DFT results

Formula & Symmetry & Case & Functional & Result \\
\hline
Hf$_{4}$SnPN$_{2}$ & P$\bar{6}$m2, No. 187 & - & GGA-PBEsol & average DOS within approximately ±0.2 eV of the Fermi level 0.284 states/eV per atom; Voigt–Reuss–Hill shear modulus 99.92 GPa; Hill Young's modulus E$_{H}$ 253.0 GPa; second-order elastic constant C$_{11}$ 283.5 GPa; second-order elastic constant C$_{12}$ 115.9 GPa; second-order elastic constant C$_{13}$ 128.0 GPa \\
Zr3W2 & I4/mmm & - & r2SCAN-L & average DOS within approximately ±0.2 eV of the Fermi level 1.523 states/eV per atom \\
rhodium aluminum silicide (Rh$_{2}$AlSi$_{2}$) & P$\bar{3}$m1, No. 164 & lattice parameters set to Ni$_{2}$AlSi$_{2}$ values & optB86b-vdW & average DOS within approximately ±0.2 eV of the Fermi level 0.208 states/eV per atom \\
LaNi$_{2}$Ag$_{3}$ intermetallic & P6/mmm, No. 191 & - & HSE03+SOC & average DOS within approximately ±0.2 eV of the Fermi level 0.320 states/eV per atom \\